Compound; Symmetry; Functional; Remark; Formation energy [eV/atom]
Ag2CaSiS4; I222, #23; AM05; doubtful: it includes the strain energy of another functional's geometry; -0.76
RhRbTe2; R-3m, #166; r2SCAN meta-GGA; -; -0.72
TbLa2K3S6; C2/m, #12; SCAN+rVV10; doubtful: it includes the strain energy of another functional's geometry; -2.23
ordered Mg0.2Cd0.8S; I-4m2, #119; WC; -; -0.82
CsCuAlF6; C2; r2SCAN+rVV10; -; -3.05
CoFI; P21/m, #11; BEEF-vdW; -; -0.98
NbMo2SiC4; P3m1; SevenNet-l3i5 (machine-learned potential); doubtful: it relaxed to a cell whose proportions differ from the given one's by over 8%; 0.18
Hf2N2O; C2/m, #12; vdW-DF-cx; doubtful: it includes the strain energy of another functional's geometry; -2.36
ZnAu3; P4/mmm, #123; r2SCAN+SOC; -; -0.12
HfCaNa2Te4; P2/m, #10; HSE06 hybrid DFT; -; -1.24
Cu2MoMg; P4/mmm, #123; DFT (PBEsol); -; 0.14
ZnAgCuSiTe4; I-4, #82; HSE06 hybrid DFT; -; -0.28
CsCaN3O6; R3; DFT (PBEsol); -; -1.13
TiPbS2Se2; P3m1, #156; rVV10; -; -0.60
HgK2Br3Cl; Cm, #8; r2SCAN+SOC; -; -1.50
CdCa4SrSe6; C2/m, #12; PET-OMAD-S (machine-learned potential); -; -1.77